Computed values

Within r2SCAN meta-GGA, NaEuHfNbO6 (space group F-43m) is found to have a Eu-projected spin moment magnitude from a calculation with spin-orbit coupling of 6.76 μB and a net spin magnetisation including spin-orbit coupling of 6.97 μB per formula unit.

Ag₂MnAuCl₈ (space group P-1) was studied in r²SCAN+U, where its Mn-projected spin moment magnitude from a calculation with spin-orbit coupling equals 3.85 μB and its net spin magnetisation including spin-orbit coupling equals 4.00 μB per formula unit.

AcFeN2 (space group P3121) was studied in r2SCAN meta-GGA, where its Fe-projected spin moment magnitude from a calculation with spin-orbit coupling equals 2.99 μB.

Within r²SCAN+rVV10, Cs₂Hg₂UCl₆ (space group C2/m) is found to have a U-projected spin moment magnitude from a calculation with spin-orbit coupling of 1.76 μB and a net spin magnetisation including spin-orbit coupling of 1.90 μB per formula unit.

Cs3Y2US6 (space group C2/m) was studied in r²SCAN+rVV10, where its U-projected spin moment magnitude from a calculation with spin-orbit coupling equals 2.43 μB and its net spin magnetisation including spin-orbit coupling equals 2.86 μB per formula unit.

Fe₃Pt₄Cu₂ (space group C2/m) was studied in r2SCAN meta-GGA, where its Pt-projected spin moment magnitude from a calculation with spin-orbit coupling equals 0.33 μB and its net spin magnetisation including spin-orbit coupling equals 10.85 μB per formula unit.

CrMnPt₁₄ (space group P4/mmm) was studied in r2SCAN meta-GGA, where its Cr-projected spin moment magnitude from a calculation with spin-orbit coupling equals 3.07 μB, its Mn-projected spin moment magnitude from a calculation with spin-orbit coupling equals 4.03 μB and its net spin magnetisation including spin-orbit coupling equals 1.93 μB per formula unit.

MnPt₃ (space group Cmmm) was studied in r2SCAN meta-GGA, where its Mn-projected spin moment magnitude from a calculation with spin-orbit coupling equals 4.12 μB.